Computed values

1. non-crystalline SiO2 of normal mass density from a bond-switching simulation, one Ar atom: PBE0-D3(BJ) on r2SCAN+rVV10 geometries (remark: not checked against measurements; the glass is a bond-switching model) solution energy at the lowest site (from the free gas, negative if bound, median over 5 cells) -0.23 eV
2. phosphosilicate glass with one P to eight Si (modelled as Si32P4O74), one CH4 molecule: PBE0-D3(BJ) on r2SCAN+rVV10 geometries (remark: not checked against measurements; the glass is a bond-switching model) solution energy at the lowest site (from the free gas, negative if bound, median over 5 cells) -0.29 eV
3. amorphous SiBCN with 8 at.% H (Si28B24N54C8H10 model), one CO molecule: r2SCAN on r2SCAN+rVV10 geometries (remark: not checked against measurements; the glass is a bond-switching model; for the intact gas, which may also react with the glass; in some cells counted from a lower form of the glass) solution energy at the lowest site (from the free gas, negative if bound, median over 5 cells) -0.16 eV
4. BPSG dielectric containing three boron and two phosphorus atoms per 14 silicon atoms (represented by Si28B6P4O75), one He atom: r2SCAN+rVV10 (remark: not checked against measurements; the glass is a bond-switching model) solution energy at the lowest site (from the free gas, negative if bound, median over 5 cells) -0.04 eV, solution energy at the lowest site with zero-point energy (from the free gas, negative if bound, median over 5 cells) -0.03 eV
5. Si27C18O45H54 supercell representing low-k OSG (SiCOH) with 2 terminal methyls per 3 Si, one CO molecule: r2SCAN on r2SCAN+rVV10 geometries (remark: not checked against measurements; the glass is a bond-switching model) solution energy at the lowest site (from the free gas, negative if bound, median over 5 cells) -0.07 eV
6. amorphous SiO2 with one OH group to six Si (modelled as Si36O75H6), one Ne atom: PBE0-D3(BJ) on r2SCAN+rVV10 geometries (remark: not checked against measurements; the glass is a bond-switching model) solution energy at the lowest site (from the free gas, negative if bound, median over 5 cells) -0.09 eV
7. bridged organosilica glass (SiCOH) with 25% CH2 and 75% O bridges (simulated as Si32C16O48H32), one Kr atom: r2SCAN+rVV10 (remark: not checked against measurements; the glass is a bond-switching model) solution energy at the lowest site (from the free gas, negative if bound, median over 5 cells) -0.29 eV, solution energy at the lowest site with zero-point energy (from the free gas, negative if bound, median over 5 cells) -0.29 eV
8. amorphous Si40C44H60 (SiC:H, [H] = 42 at.%), one N2 molecule: r2SCAN+rVV10 (remark: not checked against measurements; the glass is a bond-switching model) solution energy at the lowest site (from the free gas, negative if bound, median over 5 cells) 0.01 eV, solution energy at the lowest site with zero-point energy (from the free gas, negative if bound, median over 5 cells) 0.05 eV
9. hydrogenated amorphous silicon carbonitride (SiCN:H) with 39% H (modelled as Si36N22C28H54), one Ne atom: PBE0-D3(BJ) on r2SCAN+rVV10 geometries (remark: not checked against measurements; the glass is a bond-switching model) solution energy at the lowest site (from the free gas, negative if bound, median over 5 cells) -0.07 eV
10. a-BN (sp²), one Ar atom: r2SCAN+rVV10 (remark: not checked against measurements; the glass is a bond-switching model; in some cells counted from a lower form of the glass) solution energy at the lowest site (from the free gas, negative if bound, median over 5 cells) -0.28 eV, solution energy at the lowest site with zero-point energy (from the free gas, negative if bound, median over 5 cells) -0.26 eV
11. TiO2 in non-crystalline form, one Ar atom: PBE0-D3(BJ) on r2SCAN+rVV10 geometries (remark: not checked against measurements; a learned potential made the glass) solution energy at the lowest site (from the free gas, negative if bound, median over 5 cells) 1.04 eV
12. methylated silica glass (SiCOH) with three Si atoms per methyl group (simulation cell Si30C10O55H30), one NH3 molecule: PBE0-D3(BJ) on r2SCAN+rVV10 geometries (remark: not checked against measurements; the glass is a bond-switching model) solution energy at the lowest site (from the free gas, negative if bound, median over 5 cells) -0.42 eV
13. Al3O3N in non-crystalline form, one Ar atom: r2SCAN on r2SCAN+rVV10 geometries (remark: not checked against measurements; a learned potential made the glass) solution energy at the lowest site (from the free gas, negative if bound, median over 5 cells) 2.25 eV
14. Si4O5N2 in non-crystalline form, one NH3 molecule: r2SCAN+rVV10 (remark: not checked against measurements; a learned potential made the glass) solution energy at the lowest site (from the free gas, negative if bound, median over 5 cells) -1.09 eV, solution energy at the lowest site with zero-point energy (from the free gas, negative if bound, median over 5 cells) -0.91 eV